Computed values

We ran r²SCAN on tetragonal ordered AgIn0.5Ga0.5S2 in I-42m and found that its formation energy from the elements is -0.61 eV per atom.

We ran DFT-LDA on AlGa2NAs2 in Imm2 (+1.5% uniaxial strain along [100]) and found that its E(ε) − E(0) is 1.849 meV atom⁻¹ and its tension-positive uniaxial stress is 2.262 GPa.

We ran r²SCAN on Ga2Al2P3Sb in C2 (on the lattice of Ga2Al2As3Sb) and found that its mean nearest-neighbour distance is 2.472 Å and its avg. NN distance at the P site (4 neighbors) is 2.461 Å.

When trigonal Sn2Cu2ScCa in P-3m1 is calculated with HSE, the lowest optical-branch frequency at the BZ center (negative for an imaginary mode) is 63.46 1/cm.

We ran rVV10 on rhombohedral ordered In0.75Ga0.25Se0.5S0.5 in R3m (uniaxial strain ε = +3% along [11-20]) (remark: without LO-TO splitting) and found that its highest-frequency Γ mode without LO–TO splitting is 263 1/cm.

We ran GGA-PBEsol on tetragonal ZnCs2GeTe4 in I-42m and found that its hole conductivity effective mass (directional harmonic mean) is 0.455 m_0, its arithmetic mean of the Voigt and Reuss shear moduli is 8.57 GPa, its Young's modulus E in the Hill approximation is 22.23 GPa, its elastic stiffness c11 is 29.94 GPa and its elastic stiffness c12 is 11.83 GPa.

We ran r²SCAN on rhombohedral TaAgCl6 in R-3 (0.5 GPa) and found that its mean atomic volume is 24.5 Å³/atom.

When hexagonal CuIn in P63/mmc (10 GPa) is calculated with DFT-LDA, the mean atomic volume is 16.4 Å³/atom.